Simulation summary

Formula, Symmetry, Method, Silicon electric field gradient (Vzz) [×10²¹ V/m²], η of the EFG at Si
RaZn₂Si₂O₇, Cmcm, DFT-r2SCAN, 3.06, 0.63